Computed values

TiSiC2 in P3m1, trigonal by PBE (remark: doubtful) -> mean electron mass 0.27 electron masses
cubic spinel ZnIn2O4, uniaxial strain ∥ [110]: -2% by PBEsol -> mean electron mass 0.18 electron masses
CaZnSi2O6 clinopyroxene, strained +1.5% in shear between [100] and [010] by r²SCAN -> mean electron mass 0.42 electron masses
ordered MoS0.5SeTe0.5 in P2_1/m, monoclinic, biaxial ε∥ = -1.2%, (001) plane by LAK -> mean electron mass 0.61 electron masses
cubic Rb2SnBr6, biaxial ε∥ = +0.5%, (110) plane by PBE -> mean electron mass 0.39 electron masses
GaAl4P5 in Imm2, +0.5% uniaxial strain along [010] by PBE (remark: doubtful) -> mean electron mass 0.34 electron masses
Sc3GaO6 in R3, rhombohedral, lattice fixed to that of In3GaO6 by PBE (remark: doubtful) -> mean electron mass 1.72 electron masses
Ca2SrTi3O9 in Amm2, orthorhombic, uniaxial strain ∥ [100]: -1.5% by PBE -> mean electron mass 0.67 electron masses
Bi3Sb3Se2STe6, sheet, uniaxial strain of +4.5% in the sheet plane, transverse to the shortest primitive vector by PBE -> mean electron mass 0.11 electron masses
Ca2PbSnO6 in C2/m, monoclinic by PBE -> mean electron mass 0.41 electron masses
ordered W0.75Mo0.25S0.5Se1.5 in P3m1, trigonal, biaxial ε∥ = +0.8%, (0001) plane by GLLB-SC -> mean electron mass 0.69 electron masses
rutile GeO2, biaxial ε∥ = +2%, (100) plane by PBEsol -> mean electron mass 0.21 electron masses
K2AuSbCl6 in Fm-3m, cubic by PBE -> mean electron mass 0.28 electron masses
GeS2 in Ibam, -2.4% biaxial strain in the (001) plane by SCAN -> mean electron mass 0.58 electron masses
K3GaP2 in C2/c by PBE+D3(BJ) -> mean electron mass 0.33 electron masses
wurtzite AlN in P63mc, -0.8% uniaxial strain along [0001] by PBE -> mean electron mass 0.29 electron masses